First-principles data

According to r²SCAN+rVV10, Ac3Te2Se2 (space group I213) has a density of 8.07 g/cm³, an energy above competing phases of 46 meV/atom, a cohesive energy of 5.19 eV/atom and a states at Fermi level of 0.87 per eV per atom.
At the HSE06 level, Mn2As2O7 (manganese pyroarsenate) (space group P2_1/c, #14) shows a theoretical least direct gap of 2.96 eV.
At the r2SCAN level, TaAsO4 (space group Pna2_1, #33) shows a density of 6.66 g/cm³, an energy above competing phases of 31 meV/atom and a cohesive energy of 5.96 eV/atom.
At the the study of a molecule's splitting in DFT (r²SCAN, on a path from the gas that only a learned potential relaxed) level, the (2-1-11) surface of Ba6OSe2F6 (space group P-31m) (remark: on (2−1−11)) shows a barrier to splitting gaseous H2 in r2SCAN of 0 eV.
According to r²SCAN+rVV10, Cs6SbTe5O11F7 (space group P-1, #2) has a formation energy of -1.96 eV per atom.
According to HSE06, SrAl2Te4 (strontium aluminum telluride) (space group P4/nbm, #125) has a theoretical least direct gap of 2.16 eV.
According to r2SCAN, Y2HfSnW2O12 (space group P2, #3) has a theoretical band gap of 1.01 eV.
According to r2SCAN, KHf3Ti6Sn2Bi3 (space group C2/m, #12) has a density of 8.27 g/cm³, an energy above competing phases of 14 meV/atom, a cohesive energy of 4.43 eV/atom and a states at Fermi level of 0.66 per eV per atom.
At the r2SCAN level, a (11-3)-oriented surface of Hf7ZrO16 (hafnium zirconium oxide) (space group P-1, #2) (remark: with the H2O split) shows an adsorption energy of H2O on a metal or metalloid ion of -1.47 eV and an adsorption energy of H2O on a metal or metalloid ion less that of NH3 of -0.19 eV.
According to HSE06, AlPaCl8 (space group I-4) has a theoretical band gap of 3.97 eV.
At the r2SCAN level, intermetallic Zr5Zn4 (space group Im-3m, #229) shows a mean surface energy of the equilibrium shape of 1.75 J/m², a flatness of the equilibrium shape of 1, an elongation of the equilibrium shape of 1, a sphericity of the equilibrium shape of 0.96 and a formation energy of a 5 nm particle of 0.027 eV per atom.
At the r2SCAN level, BeAs2O6 (space group P4_2/mnm, #136) shows a formation energy of -1.55 eV per atom.
According to r²SCAN+rVV10, Cs2AgTaTeS3 (space group Cc) has a net magnetic moment of 0.00 μB per atom.
According to r2SCAN, Sr11GdBi11Cu12MgS36 (space group Pm, #6) (remark: the magnetic order is undecided) has a largest atomic moment of 6.99 μB, a magnetisation of 0.05 T and a lead of parallel spins over the best other order of 0.0 meV per magnetic atom.
At the r2SCAN level, a (001)-oriented surface of Pb2InTe2I (space group Cmcm, #63) shows a surface energy of 0.18 J/m².
According to r2SCAN, TlCd2O2(BO3) (space group C2/m, #12) has a bulk modulus of 133 GPa.